Calculated properties

Bi<sub>12</sub>O<sub>16</sub>(AsO<sub>4</sub>) [I23]; DFT-r2SCAN; average Bi Bader charge 1.84 e; average As Bader charge 2.75 e; average O Bader charge -1.24 e
Nb2NiPt9 [P4/mmm]; DFT-r2SCAN; average Nb Bader charge 1.74 e; average Ni Bader charge 0.51 e; average Pt Bader charge -0.44 e
Y<sub>5</sub>Bi<sub>4</sub>Se [I4/m]; r2SCAN+rVV10; average Y Bader charge 1.71 e; average Bi Bader charge -1.75 e; average Se Bader charge -1.55 e
FeCoP [P-62m]; DFT-r2SCAN; average Fe Bader charge 0.62 e; average Co Bader charge 0.03 e; average P Bader charge -0.65 e
copper [P6/mmm]; DFT-r2SCAN; average Cu Bader charge 0.00 e
Na<sub>2</sub>SrMg(PO<sub>4</sub>)<sub>2</sub> [C2/c]; DFT-r2SCAN; average Na Bader charge 0.89 e; average Sr Bader charge 1.68 e; average Mg Bader charge 1.79 e; average P Bader charge 3.87 e; average O Bader charge -1.63 e
Mn<sub>3</sub>Ni<sub>12</sub>Sn [P4/mmm]; DFT-r2SCAN; average Mn Bader charge 0.68 e; average Ni Bader charge -0.22 e; average Sn Bader charge 0.56 e
PdAl<sub>4</sub>Si [I4<sub>1</sub>/amd]; DFT-r2SCAN; average Pd Bader charge -3.88 e; average Al Bader charge 1.69 e; average Si Bader charge -2.89 e
Y2InGe [P21/m]; DFT-r2SCAN; average Y Bader charge 1.56 e; average In Bader charge -1.33 e; average Ge Bader charge -1.78 e
HfFeIn<sub>5</sub> [P4/mmm]; DFT-r2SCAN; average Hf Bader charge 1.18 e; average Fe Bader charge -0.07 e; average In Bader charge -0.22 e
RuHCl<sub>5</sub> [C2/c]; r2SCAN+rVV10; average Ru Bader charge 1.38 e; average H Bader charge 0.42 e; average Cl Bader charge -0.36 e
HgSn2I4 [R-3m]; r2SCAN+rVV10; average Hg Bader charge -0.01 e; average Sn Bader charge 0.95 e; average I Bader charge -0.47 e